Calculated properties

1. orthorhombic TiCoSi in Pnma, (100) slab, 12.2 Å film: r²SCAN DOS within ~0.2 eV of E_F 0.853 states/eV per atom
2. TaWSi4 in Cmmm, (010) surface, 15.9 Å film: PBEsol DOS within ~0.2 eV of E_F 0.350 states/eV per atom